First-principles data

At the ωB97M-V/SMD//B3LYP-D4 level, the aqueous cleavage of the Si-N bond of SiF3-NHSiH3 (a cluster model of silicon nitride) by water (3 further explicit waters, in pure water, associative path) (remark: this method missed its lab check; in ωB97M-V/SMD it lies below a neighboring minimum, so is no barrier from that side) shows a TS2 free energy referenced to the free reactants (H-transfer step, T = 25 °C) of 6.7 kJ/mol.
At the r2SCAN-D4/SMD//B3LYP-D4 level, the aqueous cleavage of the Ga-As bond of Ga(OH)2(H2O)-AsH2 (a cluster model of GaAs) by water (helped by NH3) (3 further explicit waters, etchant at 1 mol/L, hydrolysis) (remark: this method missed its lab check; in ωB97M-V/SMD it lies below a neighboring minimum, so is no barrier from that side; includes the metal's uptake of water; the metal may hold too few waters) shows a Gibbs free energy change ΔG on going from the separated reactants to the second TS (Ga–As scission) at 25 °C of 27.1 kJ/mol.
At the r2SCAN-D4/SMD//B3LYP-D4 level, the aqueous cleavage of the Si-H bond of SiF3-H by water (3 further explicit waters, in pure water, associative path) (remark: this method missed its lab check; in ωB97M-V/SMD it lies below a neighboring minimum, so is no barrier from that side) shows a TS2 free energy referenced to the free reactants (H-transfer step, T = 25 °C) of -5.8 kJ/mol.
At the ωB97M-V/SMD//B3LYP-D4 level, Si–N bond cleavage in Si(NH2)3-NHSi(NH2)3 (silicon nitride cluster model) via acid hydrolysis with aqueous H3O⁺ (3 additional explicit water molecules, 1 M etchant, associative mechanism) (remark: this method missed its lab check; in ωB97M-V/SMD it lies below a neighboring minimum, so is no barrier from that side) shows a TS2 free energy referenced to the free reactants (H-transfer step, T = 25 °C) of -31.7 kJ/mol, a relative Gibbs energy of TS4 (2 H transfers, 25 °C, separated reactants taken as zero) of -28.0 kJ/mol and a ΔG(TS5) vs. separated reactants (H transfer, 25 °C) of -26.7 kJ/mol.
According to PBE0-D3(BJ)/SMD//B3LYP-D4, the aqueous cleavage of the Ge-H bond of GeH(GeH3)2-H (a cluster model of germanium) by OH⁻ with N(CH3)4⁺ (3 further explicit waters, etchant at 1 mol/L, its parts already together, direct path with no adduct) (remark: this method missed its lab check; in ωB97M-V/SMD it lies below a neighboring minimum, so is no barrier from that side) has a TS2 free energy referenced to the free reactants (H-transfer step, T = 25 °C) of 102.3 kJ/mol.
According to ωB97M-V/C-PCM//B3LYP-D4, Si-O bond cleavage in SiF3-OB(OH)2 (a borosilicate glass cluster model) by HF with H3O⁺ in aqueous solution (with 3 extra water molecules treated explicitly, 1 mol L⁻¹ preassembled etchant, via an associative pathway) (remark: this method missed its lab check; a structure keeps a stray imaginary mode) has a G(TS2) − G(separated reactants) for the Si–O bond-forming and H-transfer step at 25 °C of 43.1 kJ/mol.
According to ωB97M-V/C-PCM//B3LYP-D4, the aqueous Y(OH)2(H2O)-OY(OH)2(H2O) + H3PO4 reaction (Y–O cleavage, Y2O3 cluster model) (3 added explicit waters, c(etchant) = 1 mol/L, via initial addition of the new group to the metal) (remark: this method missed its lab check; in ωB97M-V/SMD it lies below a neighboring minimum, so is no barrier from that side; includes the metal's uptake of water; the metal may hold too few waters; forms with a further bridge, which can be much lower, were left out) has a TS2 free energy referenced to the free reactants (H-transfer step, T = 25 °C) of -165.5 kJ/mol.
At the ωB97M-V/SMD//B3LYP-D4 level, the aqueous cleavage of the Si-N bond of Si(OH)3-N(SiH3)2 (a cluster model of silicon nitride) by two HF (3 further explicit waters, etchant at 1 mol/L, its parts already together, associative path) (remark: this method missed its lab check; in ωB97M-V/SMD it lies below a neighboring minimum, so is no barrier from that side) shows a TS2 free energy referenced to the free reactants (H-transfer step, T = 25 °C) of 32.9 kJ/mol.
According to PBE0-D3(BJ)/SMD//B3LYP-D4, the aqueous Si(OH)2F-OSiH3 + H3PO4 + H3O⁺ reaction (Si–O cleavage, SiO2 cluster model) (with 3 extra water molecules treated explicitly, 1 mol L⁻¹ preassembled etchant, via an associative pathway) (remark: this method missed its lab check; in ωB97M-V/SMD it lies below a neighboring minimum, so is no barrier from that side) has a relative Gibbs energy of TS2 (2 H transfers, 25 °C, separated reactants = 0) of 50.7 kJ/mol and a free energy of the third transition state (Si-O bond breaking) with respect to the isolated reactants at 25 °C of 59.3 kJ/mol.
According to r2SCAN-D4/SMD//B3LYP-D4, the aqueous oxidation of the Ge-Si bond of Ge(SiH3)(OH)2-SiH3 (a cluster model of SiGe) by H2O2 (6 further explicit waters, etchant at 1 mol/L, multistep oxidation) (remark: this method missed its lab check; no saddle was found, so a constrained structure stands in for it) has a Gibbs free energy change ΔG on going from the separated reactants to the second TS (Ge–Si scission) at 25 °C of 59.0 kJ/mol.
At the ωB97M-V/C-PCM//B3LYP-D4 level, the H3PO4-promoted hydrolytic cleavage of the Si(OH)2-NH bond (Si–N) in cyclic Si(OH)2NH(SiH2NH)2 (a cluster model for silicon nitride) in water (3 additional explicit water molecules, 1 M etchant, associative mechanism) (remark: this method missed its lab check; in ωB97M-V/SMD it lies below a neighboring minimum, so is no barrier from that side) shows a TS2 free energy referenced to the free reactants (H-transfer step, T = 25 °C) of 19.6 kJ/mol.
According to r2SCAN-D4/SMD//B3LYP-D4, the aqueous cleavage of the Si-Br bond of Si(SiH3)3-Br (a cluster model of silicon after a halogen's etch) by water (helped by F⁻) (3 additional explicit water molecules, 1 M etchant, associative mechanism) (remark: this method missed its lab check; in ωB97M-V/SMD it lies below a neighboring minimum, so is no barrier from that side) has a G(TS2) − ΣG(isolated reactants) for Si–Br bond breaking with 2 H transfers at 25 °C of 1.6 kJ/mol.
According to PBE0-D3(BJ)/SMD//B3LYP-D4, the aqueous cleavage of the Ge-Si bond of GeH3-SiH3 (a cluster model of SiGe) by water (3 further explicit waters, in pure water, direct path with no adduct) (remark: this method missed its lab check; in ωB97M-V/SMD it lies below a neighboring minimum, so is no barrier from that side) has a relative Gibbs energy of TS2 (2 H transfers, 25 °C, separated reactants = 0) of 169.1 kJ/mol.
At the ωB97M-V/C-PCM//B3LYP-D4 level, the wet-etch step in which the Ge-O bond of the SiGe oxide model Ge(OH)3-OSiH3 is acid-hydrolyzed with aqueous H3O⁺ (3 additional explicit water molecules, 1 M etchant, associative mechanism) (remark: this method missed its lab check; in ωB97M-V/SMD it lies below a neighboring minimum, so is no barrier from that side; probably too high, as the hydronium must stay beside the bond) shows a TS2 free energy referenced to the free reactants (H-transfer step, T = 25 °C) of 49.6 kJ/mol.
According to ωB97M-V/C-PCM//B3LYP-D4, aqueous-phase Si–H bond scission by H2O with HF assistance in the Si model cluster Si(SiH3)3-H (3 additional explicit water molecules, 1 M etchant, associative mechanism) (remark: this method missed its lab check; in ωB97M-V/SMD it lies below a neighboring minimum, so is no barrier from that side) has a Gibbs free energy ΔG at 25 °C of the second transition state, in which the Si–H bond breaks and hydrogen is transferred, referenced to infinitely separated reactants of 140.4 kJ/mol.
According to ωB97M-V/C-PCM//B3LYP-D4, the aqueous cleavage of the In-O bond of In(OH)F(H2O)-OIn(OH)2(H2O) (a cluster model of In2O3) by F⁻ (3 further explicit waters, etchant at 1 mol/L, a path on which the metal first binds the new group) (remark: this method missed its lab check; in ωB97M-V/SMD it lies below a neighboring minimum, so is no barrier from that side; includes the metal's uptake of water; the metal may hold too few waters; forms with a further bridge, which can be much lower, were left out) has a Gibbs free energy change ΔG on going from the separated reactants to the second TS (In–O scission) at 25 °C of -61.3 kJ/mol.
At the ωB97M-V/C-PCM//B3LYP-D4 level, the SiH2(GeH3)-GeH3 + OH⁻ + N(CH3)4⁺ reaction (aqueous, Si-Ge cleavage, SiGe cluster model) (with 3 extra water molecules treated explicitly, 1 mol L⁻¹ preassembled etchant, via an associative pathway) (remark: this method missed its lab check; no saddle was found, so a constrained structure stands in for it) shows a Gibbs free energy change ΔG on going from the separated reactants to the second TS (Si–Ge scission) at 25 °C of 17.3 kJ/mol.
According to LC-ωPBE-D3(BJ)/SMD//B3LYP-D4, the aqueous cleavage of the B-O bond of B(OH)2-OSi(OH)3 (a cluster model of borosilicate glass) by acetic acid (3 additional explicit water molecules, 1 M etchant, associative mechanism) (remark: this method missed its lab check; in ωB97M-V/SMD it lies below a neighboring minimum, so is no barrier from that side) has a TS2 free energy referenced to the free reactants (H-transfer step, T = 25 °C) of 49.5 kJ/mol.
According to ωB97M-V/SMD//B3LYP-D4, the cleavage of the Ge–O bond by HCl in water for the Ge(OH)2F-OSiH3 cluster model of oxidized SiGe (with 3 extra water molecules treated explicitly, 1 mol L⁻¹ preassembled etchant, via an associative pathway) (remark: this method missed its lab check; in ωB97M-V/SMD it lies below a neighboring minimum, so is no barrier from that side) has a TS2 free energy referenced to the free reactants (H-transfer step, T = 25 °C) of 16.6 kJ/mol.
According to LC-ωPBE-D3(BJ)/SMD//B3LYP-D4, the aqueous cleavage of the Si-O bond of Si(OH)2-O in the ring Si(OH)2O(SiH2O)2 (a cluster model of strained SiO2) by water (helped by H3PO4) (3 additional explicit water molecules, 1 M etchant, associative mechanism) (remark: this method missed its lab check; in ωB97M-V/SMD it lies below a neighboring minimum, so is no barrier from that side) has a TS2 free energy referenced to the free reactants (H-transfer step, T = 25 °C) of 59.6 kJ/mol.
At the LC-ωPBE-D3(BJ)/SMD//B3LYP-D4 level, the aqueous cleavage of the Si-Ge bond of Si(OSiH3)2(GeH3)-GeH3 (a cluster model of SiGe under its native oxide) by water (3 additional explicit water molecules, pure water, direct pathway without an adduct) (remark: this method missed its lab check; in ωB97M-V/SMD it lies below a neighboring minimum, so is no barrier from that side) shows a TS2 free energy referenced to the free reactants (H-transfer step, T = 25 °C) of 57.0 kJ/mol.
According to PBE0-D3(BJ)/SMD//B3LYP-D4, HF2⁻ attack on a Si(CH3)(NH2)2-NHSiH3 cluster representing SiCN with Si–N bond rupture in aqueous medium (3 additional explicit water molecules, 1 M etchant, associative mechanism) (remark: this method missed its lab check; in ωB97M-V/SMD it lies below a neighboring minimum, so is no barrier from that side) has a relative Gibbs energy of TS2 (2 H transfers, 25 °C, separated reactants = 0) of 46.5 kJ/mol and a ΔG(TS3, H transfer) vs. separated reactants at 25 °C of 44.7 kJ/mol.
According to DLPNO-CCSD(T)/CBS//B3LYP-D4 plus ωB97M-V/SMD solvation, the aqueous cleavage of the Si-O bond of SiH2(SiH3)-OH (a cluster model of silicon) by HF with H3O⁺ (with 3 extra water molecules treated explicitly, 1 mol L⁻¹ preassembled etchant, via an associative pathway) (remark: this method missed its lab check; no saddle was found, so a constrained structure stands in for it) has a Gibbs free energy change ΔG on going from the separated reactants to the second TS (Si–O scission) at 25 °C of 9.8 kJ/mol.
At the ωB97M-V/C-PCM//B3LYP-D4 level, the aqueous SiH2(GeH3)-GeH3 + HCl reaction (Si–Ge cleavage, SiGe cluster model) (1 M pre-complexed etchant, +3 explicit H2O, direct reaction, no adduct formed) (remark: this method missed its lab check; in ωB97M-V/SMD it lies below a neighboring minimum, so is no barrier from that side) shows a TS2 free energy referenced to the free reactants (H-transfer step, T = 25 °C) of 114.4 kJ/mol.